When Fe3S4V (Cc) is calculated with r2SCAN+rVV10, the largest atomic moment is 3.24 μB and the magnetisation is 0.00 T.
We ran r²SCAN on V2AlB6 (P6/mmm) and found that its density is 4.52 g/cm³, its cohesive energy is 6.06 eV/atom and its states at Fermi level is 0.31 per eV per atom.
When potassium nickel trichloride (Pnma) is calculated with r2SCAN+U+rVV10, the energy of formation is -1.50 eV/atom.
We ran r²SCAN on GeMnNi2 (Pmma) and found that its computed band gap is 0.00 eV.
We ran r2SCAN+rVV10 on FeF2·2H2O (Immm) and found that its net moment is 0.00 μB/atom.
When Ca(HF2)2 (Fddd) is calculated with r²SCAN, the density is 2.66 g/cm³ and the energy above competing phases is -38 meV/atom. Experimentally, Ca(HF2)2 (phase not stated) has a density of 2.613 g/cm³.
We ran r2SCAN+rVV10 on SbSeTeTl (R3m) and found that its energy of formation is -0.31 eV/atom.
When NaCl-type thallium(I) bromide is calculated with GGA-PBE, the density is 6.07 g/cm³ and the cohesive energy is 2.57 eV/atom. In the lab, TlBr (CsCl type, Pm-3m) shows a cohesive energy of 111.5 kcal/mol. In the lab, TlBr (Pm-3m) shows a density of 7.462 g/cm³ (single crystal, 300 K).
When CoTa3 (Fm-3m) is calculated with GGA-PBE, the net moment is 0.11 μB/atom.
When RbTbTe3Zn (Cmcm) is calculated with r²SCAN, the energy of formation is -1.30 eV/atom.
When CrH6Li2 (P-62m) is calculated with r²SCAN, the volume is 6.4 Å³/atom.
We ran r2SCAN+U on Ba2La2NiTe2O12 (R-3) and found that its energy of formation is -2.51 eV/atom.
When B6HRb (Pm-3m) is calculated with r²SCAN, the density is 3.01 g/cm³, the energy above competing phases is 530 meV/atom and the cohesive energy is 4.62 eV/atom.
When cesium gadolinium sulfate (R32) is calculated with r²SCAN, the density is 3.90 g/cm³ and the cohesive energy is 5.00 eV/atom.
We ran GGA-PBE on IrMoO4 (P-421m) and found that its volume is 11.2 Å³/atom.
We ran r²SCAN on Mo2O6V (P42/mnm) and found that its volume is 10.6 Å³/atom.